SnAl2Ag21 (space group Immm) by MACE-MPA-0 (machine-learned potential) -> transverse sound velocity vt of the polycrystalline aggregate 1.554 km/s, Debye temperature ΘD from the average sound velocity 199.0 K
In2Cu2Se3S (space group C2) by PET-OMat-S (machine-learned potential) -> transverse sound velocity vt of the polycrystalline aggregate 2.017 km/s, Debye temperature ΘD from the average sound velocity 232.1 K
NbAgSeS2 (space group Cmc2_1) by PET-OMAD-S (machine-learned potential) -> transverse sound velocity vt of the polycrystalline aggregate 2.232 km/s, Debye temperature ΘD from the average sound velocity 282.3 K
Cu6Ag6Ru3Co (space group Pm) by MACE-MPA-0 (machine-learned potential) -> transverse sound velocity vt of the polycrystalline aggregate 2.162 km/s, Debye temperature ΘD from the average sound velocity 295.2 K
MnFeCo3NiPd2 (space group C2/m) by MACE-MPA-0 (machine-learned potential) -> transverse sound velocity vt of the polycrystalline aggregate 2.959 km/s, Debye temperature ΘD from the average sound velocity 422.1 K
Si8C2Sn3Ge3 (space group C2) by PET-OMAD-S (machine-learned potential) -> transverse sound velocity vt of the polycrystalline aggregate 3.198 km/s, Debye temperature ΘD from the average sound velocity 393.0 K
Ge5Si (space group C2/m) by PBEsol -> transverse sound velocity vt of the polycrystalline aggregate 3.276 km/s, Debye temperature ΘD from the average sound velocity 383.1 K
Ti2NbP (space group Cmcm) by HSE06 -> transverse sound velocity vt of the polycrystalline aggregate 4.082 km/s, Debye temperature ΘD from the average sound velocity 544.3 K
Ir2VTeSe5 (space group Cm) by SevenNet-0 (machine-learned potential) -> transverse sound velocity vt of the polycrystalline aggregate 1.661 km/s, Debye temperature ΘD from the average sound velocity 201.7 K
PbSnZn4Te8 (space group Amm2) by PET-OMAD-S (machine-learned potential) -> transverse sound velocity vt of the polycrystalline aggregate 1.631 km/s, Debye temperature ΘD from the average sound velocity 172.8 K
Ga2AlInP3As (space group Cm) by PBEsol -> transverse sound velocity vt of the polycrystalline aggregate 3.159 km/s, Debye temperature ΘD from the average sound velocity 373.1 K
Ca3HfSn2N6 (space group C2/m) by r2SCAN -> transverse sound velocity vt of the polycrystalline aggregate 4.080 km/s, Debye temperature ΘD from the average sound velocity 570.2 K